First-principles data

Task: estimate the r2SCAN result for MgRh$_6$SiP$_3$ (#187).
Answer: 400–700 nm absorption cross section per volume of a sphere in water in the small-particle limit 12 μm²/μm³ and 700–1350 nm absorption cross section per volume of a sphere in water in the small-particle limit 5.4 μm²/μm³

Q: What does r2SCAN give for W$_2$MoAl (#131)?
A: The 400–700 nm absorption cross section per volume of a sphere in water in the small-particle limit is 9.2 μm²/μm³ and the 700–1350 nm absorption cross section per volume of a sphere in water in the small-particle limit is 3.6 μm²/μm³.

Task: estimate the r2SCAN result for Sc$_2$MnPd (#123).
Answer: 400–700 nm absorption cross section per volume of a sphere in water in the small-particle limit 26 μm²/μm³ and 700–1350 nm absorption cross section per volume of a sphere in water in the small-particle limit 7.1 μm²/μm³

Task: estimate the r2SCAN result for the Sc-Ni-Rh-In compound Sc2NiRhIn4 (Amm2, No. 38).
Answer: 400–700 nm absorption cross section per volume of a sphere in water in the small-particle limit 16 μm²/μm³ and 700–1350 nm absorption cross section per volume of a sphere in water in the small-particle limit 6.0 μm²/μm³

Q: What does r2SCAN give for Zr$_3$Ru$_4$Al (#47)?
A: The 400–700 nm absorption cross section per volume of a sphere in water in the small-particle limit is 8.5 μm²/μm³ and the 700–1350 nm absorption cross section per volume of a sphere in water in the small-particle limit is 4.8 μm²/μm³.

Task: estimate the r2SCAN result for Ag$_6$Zn$_6$In (#191).
Answer: 400–700 nm absorption cross section per volume of a sphere in water in the small-particle limit 11 μm²/μm³ and 700–1350 nm absorption cross section per volume of a sphere in water in the small-particle limit 2.1 μm²/μm³

Q: What does r2SCAN give for Heusler TiMnCo2 (Fm-3m)?
A: The 400–700 nm absorption cross section per volume of a sphere in water in the small-particle limit is 7.3 μm²/μm³ and the 700–1350 nm absorption cross section per volume of a sphere in water in the small-particle limit is 3.9 μm²/μm³.

Task: estimate the r2SCAN result for Ag$_7$Au$_2$Al$_2$ (#12).
Answer: 400–700 nm absorption cross section per volume of a sphere in water in the small-particle limit 20 μm²/μm³ and 700–1350 nm absorption cross section per volume of a sphere in water in the small-particle limit 3.3 μm²/μm³

Q: What does r2SCAN give for Ba$_2$Pd$_6$SnSb (#12)?
A: The 400–700 nm absorption cross section per volume of a sphere in water in the small-particle limit is 20 μm²/μm³ and the 700–1350 nm absorption cross section per volume of a sphere in water in the small-particle limit is 6.8 μm²/μm³.

Task: estimate the r2SCAN result for V$_4$Mo$_3$Cr (#123).
Answer: 400–700 nm absorption cross section per volume of a sphere in water in the small-particle limit 9.5 μm²/μm³ and 700–1350 nm absorption cross section per volume of a sphere in water in the small-particle limit 4.3 μm²/μm³

Task: estimate the r2SCAN result for Hf$_5$NbN$_6$ (#12).
Answer: 400–700 nm absorption cross section per volume of a sphere in water in the small-particle limit 32 μm²/μm³ and 700–1350 nm absorption cross section per volume of a sphere in water in the small-particle limit 1.7 μm²/μm³

Q: What does r2SCAN give for TiNiH$_3$ (#63)?
A: The 400–700 nm absorption cross section per volume of a sphere in water in the small-particle limit is 18 μm²/μm³ and the 700–1350 nm absorption cross section per volume of a sphere in water in the small-particle limit is 6.3 μm²/μm³.